First-principles data

crystal, system, theory, remark, result
"In-Ga-Zn oxide (amorphous, 4:1:1 metal atomic ratio)", "In atom (bonded to 6 O; 3.98 Å from the defect) at an O vacancy holding one H (charge -1; as H on metal; the missing O was bonded to 2 In and 1 Ga; nearest metals In at 1.7 Å, In at 1.8 Å, In at 2.1 Å, In at 3.0 Å and In at 3.6 Å)", r2SCAN, "not checked against measurements; a learned potential made the glass; it may ionize in a larger cell; metals trap two of the electrons, and in HSE06 such forms are almost never as stable as charge +1; without the cell's charged background, about 0.2 eV higher per unit of positive charge; with the core hole its sign may differ", "initial-state ΔBE(In 1s) vs. the In mean in the defect-free film 0.02 eV; In 1s BE shift (initial state only, same atom, defective minus pristine) 0.21 eV"
gaseous RhH(PF3)⁺, "doublet, cation of: hydrido(trifluorophosphine)rhodium", ωB97X-D3(BJ), -, Rh–H distance 1.510 Å; Rh–P distance 2.155 Å; bond angle ∠(H–Rh–P) 78 deg